Calculated properties

According to DFT-r2SCAN, Ge$_6$Nb [P-1, no. 2] has a formation enthalpy of 0.0 eV atom⁻¹.

At the r2SCAN+rVV10 level, B$_7$Cl$_6$CoMnMo$_4$N$_7$NiS$_8$(0001) [P3, no. 143] shows a γ$_{surf}$ of 0.1 J m⁻².

According to r2SCAN+U+rVV10, O$_2$SnV [Pc, no. 7] has an average volume per atom of 15 Å³/atom.

At the r2SCAN+rVV10 level, CrO$_7$SiTe [P-1, no. 2] shows a formation enthalpy of -2.0 eV atom⁻¹.

According to DFT-r2SCAN, Cu$_2$O$_5$Si [P2$_1$, no. 4] has a mass density of 4.22 g/cc, an energy relative to the most stable decomposition products of 152 meV/atom and an atomization energy per atom of 4.71 eV atom⁻¹.

According to r2SCAN+rVV10, BiCo$_2$Ir [P2$_1$/m, no. 11] (non-spin-polarized) has an average volume per atom of 16 Å³/atom.

According to DFT-r2SCAN, CrIn$_3$Mg$_2$S$_8$ [R-3m, no. 166] has an average volume per atom of 22 Å³/atom.

According to r2SCAN+rVV10, O$_4$Pb$_5$ [P4/n, no. 85] has a mass density of 9.51 g/cc, an energy relative to the most stable decomposition products of 136 meV/atom, an atomization energy per atom of 3.98 eV atom⁻¹ and a total density of states (TDOS) at E$_F$ of 0.04 per eV per atom.

At the r2SCAN+U level, NiO$_6$Y$_3$ [P-1, no. 2] shows an average volume per atom of 13 Å³/atom.

At the r2SCAN+rVV10 level, At$_6$CdFr$_2$Sr(112) [I4/m, no. 87] shows a γ$_{surf}$ of 0.2 J m⁻².

At the DFT-r2SCAN level, NiPd$_2$Se(001) [Cmcm, no. 63] (non-spin-polarized) shows a WF of 5.0 eV.

According to r2SCAN+rVV10, beryllium phosphide (Be$_3$P$_2$) [Pn-3m, no. 224] has a net spin moment of 0.0 Bohr magnetons per atom.

At the r2SCAN+rVV10 level, As$_2$SeSn$_4$ [P-3m1, no. 164] shows a mass density of 6.49 g/cc, an energy relative to the most stable decomposition products of 28 meV/atom, an atomization energy per atom of 3.41 eV atom⁻¹ and a total density of states (TDOS) at E$_F$ of 0.22 per eV per atom.

At the r2SCAN+rVV10 level, MgO$_5$SbSc [P2$_1$/c, no. 14] shows a mass density of 4.92 g/cc, an energy relative to the most stable decomposition products of 21 meV/atom and an atomization energy per atom of 5.61 eV atom⁻¹.

According to DFT-r2SCAN, CaRu2O6 [Pnma] has a net spin moment of 0.0 Bohr magnetons per atom.

According to G0W0 from HSE06 with spin-orbit coupling, TlBiSe2 [R-3m] has an E$_{inv}$ (G0W0, negative for inverted bands) of 0.08 eV and a classification margin from one-shot GW of 0.08 eV.

At the r2SCAN+rVV10 level, CHfO$_4$ [P1, no. 1] shows a formation enthalpy of -2.6 eV atom⁻¹.

According to r2SCAN+rVV10, Au$_3$GaSe$_4$Zn [Cm, no. 8] has a calculated energy band gap of 0.0 eV.

According to r2SCAN+U, BaO$_6$W$_2$ [C2/m, no. 12] (remark: the magnetic order is undecided) has a net spin moment of 0.2 Bohr magnetons per atom.

According to DFT-r2SCAN, Ba$_2$O$_4$PdZn [C2/c, no. 15] has a formation enthalpy of -2.0 eV atom⁻¹.

According to DFT-HSE06, AlCu$_2$GaS$_4$ [I-4, no. 82] has a calculated energy band gap of 2.6 eV.

According to DFT-r2SCAN, Mg$_2$NNbO$_5$Ti [Pbca, no. 61] has a shear modulus of 84 GPa and a Young's modulus E of 215 GPa.

At the DFT-r2SCAN level, ilmenite-type CaPbO3 [R-3] shows a mass density of 6.78 g/cc, an energy relative to the most stable decomposition products of -20 meV/atom and an atomization energy per atom of 4.65 eV atom⁻¹.

At the r2SCAN+U level, O$_7$Si$_2$Ti$_2$ [P2$_1$/c, no. 14] shows a net spin moment of 0.0 Bohr magnetons per atom.